Computed values

amorphous Al₂O₃ with 7.2×10¹⁴ OH/cm², reaction OH* + EtSH → SEt* + H2O (EtSH = ethanethiol), 1.11 nm² surface unit cell, gas-phase pressure of 10 Pa by transition-state theory on r2SCAN+rVV10 (remark: this method missed its lab check on sticking probabilities; an unconfirmed saddle; one patch of a glass that a learned potential made; other bonds change too; the slab has a lower form; with estimated vibrations) → lg(r_net / s⁻¹) per site, competing pathways excluded, T = 150 °C -9.1, lg(r_net / s⁻¹) per site, competing pathways excluded, T = 250 °C -6.7, lg(r_net / s⁻¹) per site, competing pathways excluded, T = 350 °C -5.1, lg(r_net / s⁻¹) per site, competing pathways excluded, T = 450 °C -4.0
bare W(110), reaction AlMe2(OiPr) → AlMe(OiPr)* + Me* (AlMe2(OiPr) = isopropoxodimethylaluminium) at a full inhibitor layer of acetic acid (bound by AcOH → C2H3O2* + ½ H2; 7.4 per nm²), 1.48 nm² cell, gas at 10 Pa by transition-state theory on optB88-vdW//r2SCAN+rVV10 (remark: not checked against measurements; from a constrained structure, not a true saddle; the final products' energy is unknown; the inhibitors move aside, over an unknown barrier; with estimated vibrations) → lg(r_net / s⁻¹) per site, competing pathways excluded, T = 150 °C -72.9, lg(r_net / s⁻¹) per site, competing pathways excluded, T = 250 °C -57.6, lg(r_net / s⁻¹) per site, competing pathways excluded, T = 350 °C -48.8
SiOCH model surface of methylated a-SiO₂ (2.8 Si-CH₃/nm², 1.4 OH/nm²), reaction O-H* + Ru(tmm)(CO)3 → O-Ru(CO)3(tmm·H)* (Ru(tmm)(CO)3 = tricarbonyl(trimethylenemethane)ruthenium) at a full inhibitor layer of benzoic acid (bound by PhCOOH + OH* → C7H5O2* + H2O; 0.7 per nm²), 1.45 nm² surface unit cell, gas-phase pressure of 10 Pa by transition-state theory on ωB97M-V//r2SCAN+rVV10 (remark: not checked against measurements; one patch of a glass that a learned potential made; the product can fall back, so it assumes a further step that takes 1 s; the slab may have a lower form; with estimated vibrations) → lg(r_net / s⁻¹) per site, competing pathways excluded, T = 150 °C -18.5, lg(r_net / s⁻¹) per site, competing pathways excluded, T = 250 °C -17.4, lg(r_net / s⁻¹) per site, competing pathways excluded, T = 350 °C -16.8
bare Ru(0001), reaction Mo(NMe2)4 → Mo(NMe2)3* + NMe2* (Mo(NMe2)4 = tetrakis(dimethylamido)molybdenum), 1.01 nm² cell, gas at 10 Pa by transition-state theory on r2SCAN+rVV10 (remark: this method missed its lab check on sticking probabilities; a structure isn't fully relaxed; crowded by its periodic images; the path was followed in a higher electronic state; with estimated vibrations) → lg(r_net / s⁻¹) per site, competing pathways excluded, T = 150 °C 4.2, lg(r_net / s⁻¹) per site, competing pathways excluded, T = 250 °C 4.1, lg(r_net / s⁻¹) per site, competing pathways excluded, T = 350 °C 4.1, lg(r_net / s⁻¹) per site, competing pathways excluded, T = 450 °C 4.1
β-Si₃N₄(0001) surface terminated with 6.0 OH nm⁻² and 6.0 NH nm⁻², reaction N-H* + butanal → N-(butanal·H)*, 1.50 nm² surface unit cell, gas-phase pressure of 10 Pa by transition-state theory on rev-vdW-DF2//r2SCAN+rVV10 (remark: this method missed its lab check on sticking probabilities; a lower path may exist; the product can fall back, so it assumes a further step that takes 1 s; the slab has a lower form; with estimated vibrations) → lg(r_net / s⁻¹) per site, competing pathways excluded, T = 150 °C -27.1, lg(r_net / s⁻¹) per site, competing pathways excluded, T = 250 °C -24.7, lg(r_net / s⁻¹) per site, competing pathways excluded, T = 350 °C -23.1, lg(r_net / s⁻¹) per site, competing pathways excluded, T = 450 °C -21.9
amorphous HfO2 with 6.7 OH per nm², reaction O-H* + BCl3 → O-BCl2* + HCl, 1.19 nm² cell, gas at 10 Pa by transition-state theory on r2SCAN+rVV10 (remark: this method missed its lab check on sticking probabilities; includes a surface proton's move; one patch of a glass that a learned potential made; the adsorbed product is no minimum; the products lie above the transition state; the saddle covers only an earlier part of the step; with estimated vibrations) → lg(r_net / s⁻¹) per site, competing pathways excluded, T = 150 °C 3.0, lg(r_net / s⁻¹) per site, competing pathways excluded, T = 250 °C 4.3, lg(r_net / s⁻¹) per site, competing pathways excluded, T = 350 °C 4.3, lg(r_net / s⁻¹) per site, competing pathways excluded, T = 450 °C 4.3
clean molybdenum (110) surface, reaction HfCp(OMe)3 → Hf(C5H5)(OMe)2* + OMe* (HfCp(OMe)3 = (cyclopentadienyl)trimethoxohafnium), 1.12 nm² surface unit cell, gas-phase pressure of 10 Pa by transition-state theory on optB88-vdW//r2SCAN+rVV10 (remark: r2SCAN+rVV10 missed its lab check on sticking probabilities; the product can fall back, so it assumes a further step that takes 1 s; with estimated vibrations) → lg(r_net / s⁻¹) per site, competing pathways excluded, T = 150 °C 3.1, lg(r_net / s⁻¹) per site, competing pathways excluded, T = 250 °C 2.4, lg(r_net / s⁻¹) per site, competing pathways excluded, T = 350 °C 1.9, lg(r_net / s⁻¹) per site, competing pathways excluded, T = 450 °C 1.5
pristine (100) surface of TiN, reaction [C5H7O2]* + Hf(NMe2)4 → NMe2* + [C5H7O2]Hf(NMe2)3* (Hf(NMe2)4 = tetrakis(dimethylamido)hafnium) at a full inhibitor layer of acetylacetone (enol) (bound by Hacac → C5H7O2* + ½ H2; 3.4 per nm²), 1.78 nm² surface unit cell, gas-phase pressure of 10 Pa by transition-state theory on optB88-vdW//r2SCAN+rVV10 (remark: not checked against measurements; from a constrained structure, not a true saddle; its electronic state is in doubt; the final products' energy is unknown; with estimated vibrations) → lg(r_net / s⁻¹) per site, competing pathways excluded, T = 150 °C -41.6, lg(r_net / s⁻¹) per site, competing pathways excluded, T = 250 °C -35.1, lg(r_net / s⁻¹) per site, competing pathways excluded, T = 350 °C -30.6